DFT results

Ga4SeS3 [Cm] by MACE-MPA-0+D3(BJ) (machine-learned potential) -> energy of formation -0.69 eV/atom
SnC6Si [P3m1] by PET-OMat-S (machine-learned potential) -> energy of formation 0.95 eV/atom
ZnIn3AsSe4 [P1] by DFT-PBEsol -> energy of formation -0.48 eV/atom
Zr4S2Te5Se [P1] by HSE06+D3(BJ) (remark: doubtful: it includes the strain energy of another functional's geometry) -> energy of formation -1.28 eV/atom
KHTe [P21/m] by MACE-MPA-0 (machine-learned potential) -> energy of formation -0.56 eV/atom
beryllium zinc cadmium sulfide (BeZn2CdS4) [P-42m] by SevenNet-0 (machine-learned potential) -> energy of formation -0.79 eV/atom
calcium copper phosphide (CaCu4P2) [R-3m] by r2SCAN+SOC -> energy of formation -0.48 eV/atom
Ti3TaN [Pm-3m] by MS0 -> energy of formation -0.77 eV/atom
magnesium lutetium titanium oxide (MgLu2TiO6) [R-3] by DFT (LDA) (remark: doubtful: it includes the strain energy of another functional's geometry) -> energy of formation -3.59 eV/atom
lanthanum copper nitride (LaCuN) [P4/nmm] by DFT-r2SCAN -> energy of formation -0.81 eV/atom
intermetallic HfTiInAl [P4mm] by TM -> energy of formation -0.33 eV/atom
Pb7Si3C4 [R3m] by rev-vdW-DF2 -> energy of formation 0.84 eV/atom
intermetallic W2IrCu [Cmmm] by DFT-r2SCAN -> energy of formation 0.08 eV/atom
intermetallic V3Ru2Ir [C2/m] by OFR2 -> energy of formation -0.29 eV/atom
TiV2Cr [P4/mmm] by MACE-MPA-0 (machine-learned potential) -> energy of formation 0.02 eV/atom
intermetallic BaMg6Al2 [P4/mmm] by SCAN -> energy of formation -0.09 eV/atom
gallium nitride (GaN) [P63/mmc] by MACE-MPA-0 (machine-learned potential) -> energy of formation 0.02 eV/atom; vs experiment: GaN (P63mc): formation enthalpy = -160 kJ/mol
molybdenum silicide (Mo2Si) [I4/mmm] by RPA@r2SCAN -> energy of formation -0.14 eV/atom
intermetallic Y3RhZn2 [P4/mmm] by r2SCAN+D3(BJ)-ATM -> energy of formation -0.57 eV/atom
cadmium mercury zinc selenide (CdHg2Zn2Se5) [I-4m2] by DFT-r2SCAN -> energy of formation -0.57 eV/atom
cesium strontium antimonide (CsSrSb) [P4/nmm] by optB88-vdW -> energy of formation -1.02 eV/atom
HfSSe [P21/m] by DFT (LDA) (remark: doubtful: it includes the strain energy of another functional's geometry) -> energy of formation -1.50 eV/atom
titanium tin oxide (TiSnO4) [I-4m2] by AM05 -> energy of formation -2.24 eV/atom
HfIr2Ga [I4/mmm] by r2SCAN+SOC -> energy of formation -0.86 eV/atom